DFT results

At the r2SCANh level, PbMg15Se8S8 (Fmm2) shows a volume of 25.0 Å³/atom. At the HSE06 level, AgAsS (Pnma) shows a formation energy of -0.13 eV/atom. According to r²SCAN, the (021) surface of Y-Th-Ir compound Y$_2$ThIr (Pnma) has a surface energy of 1.14 J/m2. According to the study of a defect (r2SCAN+rVV10, along one configuration coordinate), an As substitutional on Se in ordered CdSe$_{0.8}$S$_{0.2}$ (P3m1) has a defect's Huang-Rhys factor of 13.1 and a room-temperature width of the acceptor's emission band of 0.29 eV. According to the study of doping limits (r2SCAN+rVV10, against HSE06's band edges), beta′-As$_2$Te$_3$ has a n-type doping limit below the conduction-band bottom of 0.28 eV and a p-type doping limit above the valence-band top of -0.08 eV. At the r²SCAN level, the iron cobalt germanide FeCo$_6$Ge (P$\bar{6}$m2) shows a volume of 11.2 Å³/atom. According to r²SCAN, the Pd-Pb-Bi compound Pd$_6$PbBi (P4/mmm) has a bulk modulus of 143 GPa. According to r2SCAN+rVV10, a neutral Te vacancy defect in SnGeTe$_3$ (P$\bar{3}$1m) has a change of the net moment by a vacancy of 0.00 μB. According to PET-MAD, the Rb-Ag-Al compound RbAg$_3$Al$_2$ (Cmcm) (temperature: 1200) has a difference between the largest and the smallest expansion along the cell's axes, from 300 K to 1200 K, in dynamics under a universal potential of 21.0 10⁻⁶/K. According to r2SCAN+rVV10, the bismuth oxide Bi$_{13}$O$_{20}$ (P23) has a density of 9.40 g/cm³, an energy above competing phases of 25 meV/atom and a cohesive energy of 4.04 eV/atom. According to r²SCAN, the (110) surface of zinc scandium aluminum oxide ZnScAlO$_4$ (Cmcm) has a surface energy of 1.11 J/m2. Experiment gives NbTe2 (C2/m) a density of 7.6 g/cm³. According to rev-vdW-DF2, 2H-NbTe$_2$ has a density of 7.18 g/cm³, an energy above competing phases of 32 meV/atom and a states at Fermi level of 1.17 per eV per atom. According to RPBE, the (10$\bar{1}$0) surface of niobium arsenide NbAs (P$\bar{6}$m2) (slab: large) has an adsorption energy of O by RPBE of -2.231 eV. At the r2SCAN+rVV10 level, LiGeSbTe$_3$ (Cm) (remark: with spin-orbit coupling) shows an energy above competing phases of 32 meV/atom. At the r2SCAN+rVV10 level, a neutral Zn vacancy defect in Ag$_2$ZnSiTeS$_3$ (Cm) shows a change of the net moment by a vacancy of 0.00 μB. According to r²SCAN, the (110) surface of Ag$_2$HgGeSeS$_3$ (Cm) has a surface energy of 0.30 J/m2. According to r²SCAN, ScAsSe (Pnma) has an electronic permittivity by r2SCAN of 18.96. At the r²SCAN level, Ca2Ag5Zn5 (Pmmm) shows a formation energy of -0.23 eV/atom. According to r2SCAN (on a learned potential's structures, which DFT didn't relax again where its forces were small, with any size correction from that potential's own relaxations), the gadolinium yttrium oxide Gd$_5$Y$_3$O$_{12}$ (I2$_1$2$_1$2$_1$) (remark: here with no correction for the supercell's size) has a migration barrier for O by vacancies in all three directions of 0.92 eV. At the r²SCAN level, Ti$_4$Ta$_2$C$_5$F (C2/m) shows a magnetic moment of 0.00 μB/atom. According to r²SCAN, WRu4Ga3 (R-3m) has a volume of 13.8 Å³/atom. According to r2SCAN+rVV10, the cerium bromide CeBr$_2$ (P6$_3$/mmc) has a density of 5.05 g/cm³, an energy above competing phases of 9 meV/atom and a cohesive energy of 4.41 eV/atom. At the LDA level, the (021) surface of La-Pd-In compound LaPdIn$_2$ (Cmcm) shows a work function of 3.66 eV. At the r²SCAN level, a neutral Ni vacancy in NbNiSi (Pnma) (Ni-rich) shows a formation energy of 1.95 eV.